DLPNO-CCSD(T)/CBS//B3LYP-D4 plus ωB97M-V/SMD solvation with no outer waters and a literature proton hydration energy gives the ionization equilibrium [WO₂(O₂)(OH)]⁻ ⇌ H⁺ + [WO₃(O₂)]²⁻ in water (ligand, in any protonation state: peroxide) (remark: the same calculation in ωB97M-V/SMD missed its lab check; the method's mean absolute error on like measurements is 4.4 log units) an ionisation constant pKa at 25 °C of 12.0.
PBE0-D3(BJ)/SMD//B3LYP-D4 with 12 explicit outer waters predicts that the aqueous equilibrium [Zn(C2H8N2)(H2O)4]²⁺ ⇌ [Zn(C2H8N2)(OH)(H2O)3]⁺ + H⁺ (ligand, in any protonation state: ethylenediamine) (remark: the same calculation in ωB97M-V/SMD missed its lab check; the method's mean absolute error on like measurements is 2.2 log units) has an ionisation constant pKa at 25 °C of 8.2.
PBE0-D3(BJ)/SMD//B3LYP-D4 with 12 explicit outer waters predicts that the aqueous equilibrium C4H5O6⁻ ⇌ C4H4O6²⁻ + H⁺ (ligand, in any protonation state: L-tartrate) (remark: the method's mean absolute error on like measurements is 1.6 log units) has an ionisation constant pKa at 25 °C of 3.6.
ωB97M-V/SMD//B3LYP-D4 with no outer waters and a literature proton hydration energy gives the formation of neutral [Ce(OH)₃(H₂O)₃] plus H₂O and H⁺ from the [Ce(OH)₂(H₂O)₅]⁺ cation in water (remark: this method missed its lab check; the method's mean absolute error on like measurements is 4.1 log units) an ionisation constant pKa at 25 °C of 10.6 and a ΔrG° at 25 °C of 60.3 kJ/mol.
PBE0-D3(BJ)/SMD//B3LYP-D4 with no outer waters and a literature proton hydration energy predicts that the ionization equilibrium [TeF₆(OH)]⁻ ⇌ H⁺ + [TeOF₆]²⁻ in water (remark: the same calculation in ωB97M-V/SMD missed its lab check; the method's mean absolute error on like measurements is 4.1 log units) has an ionisation constant pKa at 25 °C of 4.2.
PBE0-D3(BJ)/SMD//B3LYP-D4 with 12 explicit outer waters predicts that the loss of H⁺ from [Ce(HO₂)(H₂O)₆]²⁺ to form [Ce(HO₂)(OH)(H₂O)₅]⁺ in aqueous solution (ligand, in any protonation state: peroxide) (remark: the same calculation in ωB97M-V/SMD missed its lab check; the method's mean absolute error on like measurements is 2.2 log units) has an ionisation constant pKa at 25 °C of 5.9.
ωB97M-V/SMD//B3LYP-D4 with 12 explicit outer waters plus a DLPNO-CCSD(T) correction found without them predicts that the reaction [WO₂(OH)₂(H₂O)₂] ⇌ [WO₃(OH)]⁻ + 2 H₂O + H⁺ in aqueous solution (remark: the same calculation in ωB97M-V/SMD missed its lab check; the method's mean absolute error on like measurements is 1.9 log units) has an ionisation constant pKa at 25 °C of 4.2.
ωB97M-V/SMD//B3LYP-D4 with no outer waters and a literature proton hydration energy predicts that the aqueous equilibrium C4H6O5 ⇌ C4H5O5⁻ + H⁺ (ligand, in any protonation state: L-malate) (remark: this method missed its lab check; the method's mean absolute error on like measurements is 3.0 log units) has an ionisation constant pKa at 25 °C of 0.9 and a ΔrG° at 25 °C of 5.2 kJ/mol.
r²SCAN-D4/SMD//B3LYP-D4 with no outer waters and a literature proton hydration energy gives the aqueous equilibrium [SeO2(OH)]⁻ ⇌ [SeO3]²⁻ + H⁺ (remark: the same calculation in ωB97M-V/SMD missed its lab check; the method's mean absolute error on like measurements is 4.0 log units) an ionisation constant pKa at 25 °C of 16.4.
DLPNO-CCSD(T)/CBS//B3LYP-D4 plus ωB97M-V/SMD solvation with no outer waters and a literature proton hydration energy gives the reaction [PbCl₂(H₂O)](aq) ⇌ [PbCl₂(OH)]⁻(aq) + H⁺(aq) (remark: the same calculation in ωB97M-V/SMD missed its lab check; the method's mean absolute error on like measurements is 4.4 log units) an ionisation constant pKa at 25 °C of 10.6.
r²SCAN-D4/SMD//B3LYP-D4 with no outer waters and a literature proton hydration energy gives H⁺ release on reaction of aqueous [Si(C₃H₂O₄)(OH)₃]⁻ with H₂O to form [Si(C₃H₂O₄)(OH)₄]²⁻ (ligand, in any protonation state: malonate) (remark: the same calculation in ωB97M-V/SMD missed its lab check; the method's mean absolute error on like measurements is 4.0 log units) an ionisation constant pKa at 25 °C of 8.3.
PBE0-D3(BJ)/SMD//B3LYP-D4 with 12 explicit outer waters predicts that the aqueous equilibrium [Ga(H2PO4)(H2O)5]²⁺ ⇌ [Ga(H2PO4)(OH)(H2O)4]⁺ + H⁺ (ligand, in any protonation state: phosphate) (remark: the same calculation in ωB97M-V/SMD missed its lab check; the method's mean absolute error on like measurements is 2.2 log units) has an ionisation constant pKa at 25 °C of 5.7.
LC-ωPBE-D3(BJ)/SMD//B3LYP-D4 with no outer waters and a literature proton hydration energy predicts that the ionization equilibrium [NbO(O₂)(OH)₂(H₂O)₂]⁻ ⇌ H⁺ + [NbO(O₂)(OH)₃(H₂O)]²⁻ in water (ligand, in any protonation state: peroxide) (remark: the same calculation in ωB97M-V/SMD missed its lab check; the method's mean absolute error on like measurements is 4.1 log units) has an ionisation constant pKa at 25 °C of 13.6.
r²SCAN-D4/SMD//B3LYP-D4 with no outer waters and a literature proton hydration energy predicts that the formation of [Sn(C₃H₄N₂)(OH)(H₂O)]⁺(aq) from [Sn(C₃H₄N₂)(H₂O)₃]²⁺(aq) with release of H⁺ and H₂O into solution (ligand, in any protonation state: imidazole) (remark: the same calculation in ωB97M-V/SMD missed its lab check; the method's mean absolute error on like measurements is 4.0 log units) has an ionisation constant pKa at 25 °C of 0.2.
ωB97M-V/SMD//B3LYP-D4 with no outer waters and a literature proton hydration energy gives the aqueous equilibrium [TiF2(OH)2(H2O)2] ⇌ [TiF2(OH)3(H2O)]⁻ + H⁺ (remark: this method missed its lab check; the method's mean absolute error on like measurements is 4.1 log units) an ionisation constant pKa at 25 °C of 6.3 and a ΔrG° at 25 °C of 36.1 kJ/mol.
r²SCAN-D4/SMD//B3LYP-D4 with no outer waters and a literature proton hydration energy predicts that the aqueous equilibrium [Pt(NH3)(H2O)3]²⁺ ⇌ [Pt(NH3)(OH)(H2O)2]⁺ + H⁺ (remark: the same calculation in ωB97M-V/SMD missed its lab check; the method's mean absolute error on like measurements is 4.0 log units) has an ionisation constant pKa at 25 °C of -1.7.
DLPNO-CCSD(T)/CBS//B3LYP-D4 plus ωB97M-V/SMD solvation with no outer waters and a literature proton hydration energy predicts that the aqueous equilibrium [SbF2(OH)2]⁻ + H2O ⇌ [SbF2(OH)3]²⁻ + H⁺ (remark: the same calculation in ωB97M-V/SMD missed its lab check; the method's mean absolute error on like measurements is 4.4 log units) has an ionisation constant pKa at 25 °C of 25.6.
ωB97M-V/C-PCM//B3LYP-D4 with no outer waters and a literature proton hydration energy gives the loss of H⁺ from [VOCl(OH)(H₂O)₃]⁺ to give [VO₂Cl(H₂O)₃] in water (remark: the same calculation in ωB97M-V/SMD missed its lab check) an ionisation constant pKa at 25 °C of -10.5.
PBE0-D3(BJ)/SMD//B3LYP-D4 with no outer waters and a literature proton hydration energy gives the aqueous equilibrium [LaCl(H2O)7]²⁺ + H2O ⇌ [LaCl(OH)(H2O)7]⁺ + H⁺ (remark: the same calculation in ωB97M-V/SMD missed its lab check; the method's mean absolute error on like measurements is 4.1 log units) an ionisation constant pKa at 25 °C of 14.7.
r²SCAN-D4/SMD//B3LYP-D4 with no outer waters and a literature proton hydration energy predicts that the loss of H⁺ from [Fe(C₄H₅O₆)(H₂O)₄]²⁺ to form [Fe(C₄H₄O₆)(H₂O)₄]⁺ in aqueous solution (ligand, in any protonation state: L-tartrate) (remark: the same calculation in ωB97M-V/SMD missed its lab check; the method's mean absolute error on like measurements is 4.0 log units) has an ionisation constant pKa at 25 °C of -8.0.
r²SCAN-D4/SMD//B3LYP-D4 with no outer waters and a literature proton hydration energy gives [Ga(NH₃)(H₂O)₅]³⁺(aq) ⇌ [Ga(NH₃)(OH)(H₂O)₄]²⁺(aq) + H⁺(aq) (remark: the same calculation in ωB97M-V/SMD missed its lab check; the method's mean absolute error on like measurements is 4.0 log units) an ionisation constant pKa at 25 °C of -3.2.
r²SCAN-D4/SMD//B3LYP-D4 with no outer waters and a literature proton hydration energy predicts that the aqueous equilibrium [Fe(C3H4N2)(H2O)5]²⁺ ⇌ [Fe(C3H4N2)(OH)(H2O)4]⁺ + H⁺ (ligand, in any protonation state: pyrazole) (remark: the same calculation in ωB97M-V/SMD missed its lab check; the method's mean absolute error on like measurements is 4.0 log units) has an ionisation constant pKa at 25 °C of 6.4.
DLPNO-CCSD(T)/CBS//B3LYP-D4 plus ωB97M-V/SMD solvation with no outer waters and a literature proton hydration energy predicts that the dissociation of C₆H₇O₇⁻ into H⁺ and C₆H₆O₇²⁻ in water (ligand, in any protonation state: citrate) (remark: the same calculation in ωB97M-V/SMD missed its lab check; the method's mean absolute error on like measurements is 3.2 log units) has an ionisation constant pKa at 25 °C of 5.7.
ωB97M-V/SMD//B3LYP-D4 with no outer waters and a literature proton hydration energy predicts that the loss of H⁺ from [Zn(NH₂OH)(H₂O)₅]²⁺ to form [Zn(NH₂OH)(OH)(H₂O)₄]⁺ in aqueous solution (ligand, in any protonation state: hydroxylamine) (remark: this method missed its lab check; the method's mean absolute error on like measurements is 4.1 log units; a structure keeps a stray imaginary mode) has an ionisation constant pKa at 25 °C of 5.6 and a ΔrG° at 25 °C of 31.7 kJ/mol.